Task: estimate the harmonic transition-state theory on r2SCAN+rVV10//rev-vdW-DF2 result for the reaction N2H4* → 2 NH2* on Ru(0001) precovered with 1.9 chd per nm² (1.59 nm² cell, chd: 1,3-cyclohexadiene) (remark: the same calculation in rev-vdW-DF2 missed its lab check on clean surfaces' barriers).
Answer: log10 k_fwd (s⁻¹) at 200 °C 10.2, log10 k_fwd (s⁻¹) at 300 °C 10.7, log10 k_fwd (s⁻¹) at 400 °C 11.1 and common logarithm of the rate constant of the back reaction in s⁻¹ per site, at 300 °C and unit coverages -7.8

Q: What does harmonic transition-state theory on RPBE//rev-vdW-DF2 give for the reaction Al(CH3)2Cl* → Al(CH3)Cl* + CH3* on Al-terminated γ-TiAl(110) precovered with 6.6 I per nm² (periodic surface cell of 1.37 square nanometres) (remark: the surface itself rearranges; the layer rearranges into a higher form than its reference, and a lower one may exist; an adsorbed state may be short-lived; the saddle has no imaginary mode on a rigid slab; may include a further rebuilding of the surface; may be too fast, as any rise to the separated fragments isn't counted; the reactant is unbound in this method, so this means little)?
A: The log10 k_fwd (s⁻¹) at 200 °C is -20.9, the log10 k_fwd (s⁻¹) at 300 °C is -15.4 and the log10 k_fwd (s⁻¹) at 400 °C is -11.6.

Q: What does harmonic transition-state theory on r2SCAN+rVV10//rev-vdW-DF2 give for the reaction CH3CH2OH* → CH2CH2OH* + H* on Mo(110) precovered with 1.7 PhEt per nm² (1.75 nm² cell, PhEt: ethylbenzene) (remark: the same calculation in rev-vdW-DF2 missed its lab check on clean surfaces' barriers; the search may have missed a lower arrangement of the layer)?
A: The log10 k_fwd (s⁻¹) at 200 °C is 5.9, the log10 k_fwd (s⁻¹) at 300 °C is 6.9, the log10 k_fwd (s⁻¹) at 400 °C is 7.6 and the common logarithm of the rate constant of the back reaction in s⁻¹ per site, at 300 °C and unit coverages is 1.5.

Q: What does harmonic transition-state theory on rev-vdW-DF2 give for the reaction Ni(iPr-amd)* + H* → Ni* + HiPr-amd* on Al-terminated NiAl(100) (HiPr-amd: N,N'-diisopropylacetamidine, iPr-amd: N,N'-diisopropylacetamidinate) (remark: this method missed its lab check on barriers)?
A: The log₁₀(k1/s⁻¹), forward step, per site with θ = 1 for each adsorbed reactant, T = 200 °C is -1.3, the log₁₀(k1/s⁻¹), forward step, per site with θ = 1 for each adsorbed reactant, T = 300 °C is 1.3, the log₁₀(k1/s⁻¹), forward step, per site with θ = 1 for each adsorbed reactant, T = 400 °C is 3.1 and the common logarithm of the rate constant of the back reaction in s⁻¹ per site, at 300 °C and unit coverages is 4.9.

Q: What does harmonic transition-state theory on rev-vdW-DF2 give for the dissociation of adsorbed AlI3 into adsorbed AlI2 and I on Al/Ir-terminated IrAl(110) with 9.8 preadsorbed F atoms per nm² (periodic surface cell of 1.02 square nanometres) (remark: this method missed its lab check on clean surfaces' barriers; the surface itself rearranges; the layer rearranges into a higher form than its reference, and a lower one may exist; an adsorbate has partly split; it may split as it lands; a ligand has nearly left the adsorbed molecule; the layer has a lower arrangement that the search missed; the barrier may be too high, as the path starts above the reactants' lowest state; the saddle has no imaginary mode on a rigid slab; the search may have missed a lower arrangement of the layer; may include a further rebuilding of the surface; may be too fast, as any rise to the separated fragments isn't counted)?
A: The log10 k_fwd (s⁻¹) at 200 °C is 7.6, the log10 k_fwd (s⁻¹) at 300 °C is 8.3 and the log10 k_fwd (s⁻¹) at 400 °C is 8.9.

Task: estimate the harmonic transition-state theory on RPBE//rev-vdW-DF2 result for dissociation of adsorbed Si3H8 into adsorbed SiH3SiHSiH3 and adsorbed H on Ni-terminated δ-Ni2Si(100), axes ordered b < a < c, at a CH2CHCH2 precoverage of 2.9 nm⁻² (periodic surface cell of 1.05 square nanometres) (remark: the layer rearranges into a higher form than its reference, and a lower one may exist; an adsorbate has partly split; it may split as it lands).
Answer: log10 k_fwd (s⁻¹) at 200 °C 10.6, log10 k_fwd (s⁻¹) at 300 °C 11.1 and log10 k_fwd (s⁻¹) at 400 °C 11.4

Q: What does harmonic transition-state theory on RPBE//rev-vdW-DF2 give for Si(CH3)2(CHCH2)(ads) → Si(CH3)(CHCH2)(ads) + CH3(ads) on η2-phase CuAl(001), Al/Cu-terminated, Miller indices referred to axes b < c < a (remark: the saddle has no imaginary mode on a rigid slab; the surface itself rearranges)?
A: The log10 k_fwd (s⁻¹) at 200 °C is 0.6, the log10 k_fwd (s⁻¹) at 300 °C is 2.8, the log10 k_fwd (s⁻¹) at 400 °C is 4.3 and the common logarithm of the rate constant of the back reaction in s⁻¹ per site, at 300 °C and unit coverages is 3.5.

Q: What does harmonic transition-state theory on rev-vdW-DF2 give for the SiH-elimination step cyclo[C(CH3)(SiH)CHCHCHCH]* → (MeCp)* + SiH* on an Si-terminated HfSi(210) slab (cell axes ordered b < c < a) (remark: this method missed its lab check on barriers)?
A: The log10 k_fwd (s⁻¹) at 200 °C is 7.6, the log10 k_fwd (s⁻¹) at 300 °C is 8.6, the log10 k_fwd (s⁻¹) at 400 °C is 9.3 and the common logarithm of the rate constant of the back reaction in s⁻¹ per site, at 300 °C and unit coverages is 3.5.

Q: What does harmonic transition-state theory on RPBE//rev-vdW-DF2 give for the reaction HF* → F* + H* on Si-terminated tetragonal MoSi2(112) precovered with 9.7 F per nm² (1.24 nm² cell) (remark: the surface itself rearranges; may include a further rebuilding of the surface)?
A: The log10 k_fwd (s⁻¹) at 200 °C is 4.8, the log10 k_fwd (s⁻¹) at 300 °C is 6.0, the log10 k_fwd (s⁻¹) at 400 °C is 6.9, the common logarithm of the rate constant of the back reaction in s⁻¹ per site, at 300 °C and unit coverages is 2.2 and the log10 of the reactive sticking coefficient at 300 °C, neglecting site blocking by the layer is -8.2.

Task: estimate the harmonic transition-state theory on RPBE//rev-vdW-DF2 result for CH3CHCH(a) → CH3CCH(a) + H(a) on RuAl(110)-Al/Ru (remark: the saddle is mainly another motion than the bond's breaking).
Answer: log10 k_fwd (s⁻¹) at 200 °C 7.5, log10 k_fwd (s⁻¹) at 300 °C 8.3, log10 k_fwd (s⁻¹) at 400 °C 8.9 and common logarithm of the rate constant of the back reaction in s⁻¹ per site, at 300 °C and unit coverages 2.4

Q: What does harmonic transition-state theory on r2SCAN+rVV10//rev-vdW-DF2 give for the reaction Si2Cl6* → SiCl2SiCl3* + Cl* on Co/Si-terminated CoSi(100) precovered with 1.3 iPr-amd per nm² (1.56 nm² cell, iPr-amd: N,N'-diisopropylacetamidinate) (remark: the same calculation in rev-vdW-DF2 missed its lab check on clean surfaces' barriers; the slab's lower magnetic state isn't used; may be too fast, as any rise to the separated fragments isn't counted)?
A: The log10 k_fwd (s⁻¹) at 200 °C is 11.4, the log10 k_fwd (s⁻¹) at 300 °C is 11.6, the log10 k_fwd (s⁻¹) at 400 °C is 11.7 and the log10 of the reactive sticking coefficient at 300 °C, neglecting site blocking by the layer is 0.0.

Q: What does harmonic transition-state theory on RPBE//rev-vdW-DF2 give for the reaction cyclo[CCCHCHCHCH]* + O* → cyclo[CCCCHCHCH]* + OH* on Rh(100)?
A: The log₁₀(k1/s⁻¹), forward step, per site with θ = 1 for each adsorbed reactant, T = 200 °C is 1.0, the log₁₀(k1/s⁻¹), forward step, per site with θ = 1 for each adsorbed reactant, T = 300 °C is 3.0, the log₁₀(k1/s⁻¹), forward step, per site with θ = 1 for each adsorbed reactant, T = 400 °C is 4.4 and the common logarithm of the rate constant of the back reaction in s⁻¹ per site, at 300 °C and unit coverages is 11.9.